Calculated properties

Task: estimate the HSE result for Sn5S3Se6Te [P3m1, #156].
Answer: DOS within ~0.4 eV of EF 0.098 states/eV per atom

Task: estimate the GGA-PBEsol result for Al6NiIrCu4 [P4mm, #99] (on the lattice of Ru4IrNiAl6).
Answer: DOS within ~0.4 eV of EF 0.268 states/eV per atom

Q: What does HSE give for AlNiCoSi2 [Cm, #8]?
A: The DOS within ~0.4 eV of EF is 0.174 states/eV per atom.

Task: estimate the r²SCAN result for TaV3Pd4 [Fmm2].
Answer: DOS within ~0.4 eV of EF 0.849 states/eV per atom

Q: What does HSE give for Co6IrGe4 [P3m1]?
A: The DOS within ~0.4 eV of EF is 0.299 states/eV per atom, the electron spin polarization in an energy window around EF is -23.60 % and the largest atomic spin magnetic moment is 2.281 μ_B.

Q: What does DFT-LDA give for AgAlS2 [Amm2]?
A: The DOS within ~0.4 eV of EF is 0.119 states/eV per atom.

Task: estimate the GFN1-xTB (tight binding) result for CGe8Si3 [P3m1, #156].
Answer: DOS within ~0.4 eV of EF 0.117 states/eV per atom

Q: What does r²SCAN give for RuLiO3 [R-3c, #167]?
A: The DOS within ~0.4 eV of EF is 0.607 states/eV per atom.

Q: What does GGA-PBEsol give for Ta4V2C3N3 [P3m1, #156]?
A: The DOS within ~0.4 eV of EF is 0.577 states/eV per atom, the Hill shear modulus is 189.5 GPa, the modulus of elasticity (Hill average) is 476.1 GPa, the elastic modulus C11 is 575.0 GPa, the elastic modulus C12 is 208.4 GPa and the elastic modulus C13 is 141.0 GPa.

Q: What does optB88-vdW give for Cu8AgNiPt2 [P2/m, #10]?
A: The DOS within ~0.4 eV of EF is 0.540 states/eV per atom.

Q: What does rev-vdW-DF2 give for RuUB4 [Cmmm, #65]?
A: The DOS within ~0.4 eV of EF is 0.960 states/eV per atom.

Q: What does HSEsol give for Mn3V6TiZr2 [Immm, #71]?
A: The DOS within ~0.4 eV of EF is 0.743 states/eV per atom.

Q: What does r²SCAN give for VTaRu2O8 [Imm2, #44]?
A: The DOS within ~0.4 eV of EF is 0.426 states/eV per atom.

Q: What does r²SCAN give for Zr8SiC3 [R-3m]?
A: The DOS within ~0.4 eV of EF is 0.504 states/eV per atom.

Q: What does BEEF-vdW give for SnVTa2Se8 [P3m1, #156] (-3% uniaxial strain along [11-20])?
A: The DOS within ~0.4 eV of EF is 0.475 states/eV per atom, the electron spin polarization in an energy window around EF is 30.72 % and the largest atomic spin magnetic moment is 1.297 μ_B.

Task: estimate the GGA-PBEsol result for In3Au2Ag6Pd [P3m1, #156].
Answer: DOS within ~0.4 eV of EF 0.301 states/eV per atom